Computed values

gas-phase reaction AlCp3 + H2O → AlCp2(OH) + CpH
functional: ωB97M-V//PBE0-D3(BJ)
remark: not checked against measurements; the reactants first form a complex; the barrier from the reactants' complex may be much higher
single-step enthalpy of the transition state relative to separated reactants at 298 K: -32.8 kJ/mol
activation Gibbs energy ΔG‡ at 298 K and 1 bar for a single step, with separated reactants as the zero of energy: 19 kJ/mol
activation Gibbs energy ΔG‡ at 500 K and 1 bar for a single step, with separated reactants as the zero of energy: 54 kJ/mol
activation Gibbs energy ΔG‡ at 700 K and 1 bar for a single step, with separated reactants as the zero of energy: 88 kJ/mol

4H-SiC in P63mc, S on Si's site, on the quasi-cubic site of Si, net spin 1 μB at charge +1 and 0 μB at charge 0
functional: HISS
remark: the same atoms are lower as another defect; from an extrapolated curve; such barriers missed their lab check, and real ones can be far lower
classical barrier for electron capture at charge state +1 (configuration-coordinate diagram): 0.26 eV